Computed values

When the coincidence interface of Cu(111) with Al-terminated α-Al2O3(0001) (13:4 coincidence cell, rotation angle 13.9°, Al2O3 strained by -4.2% and -4.2%) is calculated with DFT-PBEsol (remark: not checked against measurements; an idealized interface; the partner is strained, as a thick film wouldn't be), the cleavage energy within the Cu, with the interfacial Cu layer remaining attached is 3.03 J m-2. When the coherent interface of Cu(111) with two sheets of h-BN (1:1 coincidence cell, rotation angle 0°, BN strained by 0.7% and 0.7%) is calculated with RPBE+D4 (remark: not checked against measurements; an idealized interface), the cleavage energy within the Cu, with the interfacial Cu layer remaining attached is 4.05 J m-2.